Calculated properties

r²SCAN gives GaIn2O4 [Fd-3m, cubic] a least plasma energy over polarisations of 3.59 eV, a ratio of the second-greatest to the greatest of the three principal plasma energies of 1, a share of sunlight that a flat surface absorbs of 59 %, a transmittance of daylight through a film 10 nm thick of 87 %, a plasmonic quality −ε1/ε2 at 633 nm of 0.04 and a reflectance at 633 nm of 18 %.